compound	system	theory	result
third saddle point along the reaction coordinate for Nb–O cleavage by HF2⁻ in water (Nb2O5 modeled as a NbO(OH)2-ONbO(OH)2 cluster)	3 further explicit waters, etchant at 1 mol/L, a path on which the metal first binds the new group; at this point: H transfer	ωB97M-V/SMD//B3LYP-D4	Wiberg bond order between the central Nb and the leaving O 0.64; partial charge on the central Nb from IAO population analysis 1.88 e; partial charge on the leaving oxygen from intrinsic atomic orbital analysis -0.86 e
first saddle point along the Nb–O bond-breaking path for NbO(OH)2-ONbO(OH)2 (Nb2O5 cluster model) + F⁻ in water	3 further explicit waters, etchant at 1 mol/L, a path on which the metal first binds the new group; at this point: Nb-F forms	ωB97M-V/SMD//B3LYP-D4	Wiberg bond order between the central Nb and the leaving O 0.86; partial charge on the central Nb from IAO population analysis 1.86 e; partial charge on the leaving oxygen from intrinsic atomic orbital analysis -0.82 e; Wiberg index for the partially formed Nb-F bond 0.06
third intermediate in the aqueous cleavage of the Nb-O bond of NbO(OH)2-ONbO(OH)2 (a cluster model of Nb2O5) by H3PO4	3 further explicit waters, etchant at 1 mol/L, a path on which the metal first binds the new group; at this point: with the bond whole and a new group other than water on the metal	ωB97M-V/SMD//B3LYP-D4	Wiberg bond order between the central Nb and the leaving O 0.56; partial charge on the central Nb from IAO population analysis 1.90 e; partial charge on the leaving oxygen from intrinsic atomic orbital analysis -0.80 e
fourth transition state in the aqueous cleavage of the Nb-O bond of NbO(OH)2-ONbO(OH)2 (a cluster model of Nb2O5) by H3PO4	3 further explicit waters, etchant at 1 mol/L, a path on which the metal first binds the new group; at this point: Nb-O breaks	ωB97M-V/SMD//B3LYP-D4	Wiberg bond order between the central Nb and the leaving O 0.06; partial charge on the central Nb from IAO population analysis 1.85 e; partial charge on the leaving oxygen from intrinsic atomic orbital analysis -0.81 e
the first transition state in the aqueous cleavage of the Nb-O bond of NbO(OH)2-ONbO(OH)2 (a cluster model of Nb2O5) by H3PO4	3 further explicit waters, etchant at 1 mol/L, a path on which the metal first binds the new group; at this point: Nb-O forms	ωB97M-V/SMD//B3LYP-D4	Wiberg bond order between the central Nb and the leaving O 0.86; partial charge on the central Nb from IAO population analysis 1.91 e; partial charge on the leaving oxygen from intrinsic atomic orbital analysis -0.81 e; Wiberg index for the partially formed Nb-O bond 0.11
TS1 (aqueous Nb–O cleavage by HF2⁻, NbO(OH)2-ONbO(OH)2 cluster model of Nb2O5)	3 further explicit waters, etchant at 1 mol/L, a path on which the metal first binds the new group; at this point: Nb-F forms and H transfer	ωB97M-V/SMD//B3LYP-D4	Wiberg bond order between the central Nb and the leaving O 0.73; partial charge on the central Nb from IAO population analysis 1.82 e; partial charge on the leaving oxygen from intrinsic atomic orbital analysis -0.83 e; Wiberg index for the partially formed Nb-F bond 0.05
second transition state in the aqueous cleavage of the Nb-O bond of NbO(OH)2-ONbO(OH)2 (a cluster model of Nb2O5) by H2O2 (keeping its O-O bond)	3 further explicit waters, etchant at 1 mol/L, a path on which the metal first binds the new group; at this point: H transfer	ωB97M-V/SMD//B3LYP-D4	Wiberg bond order between the central Nb and the leaving O 0.43; partial charge on the central Nb from IAO population analysis 1.84 e; partial charge on the leaving oxygen from intrinsic atomic orbital analysis -0.83 e